Computed values

Mg5Ga [Cmmm] by DFT (r2SCAN) => bulk elastic modulus 44 GPa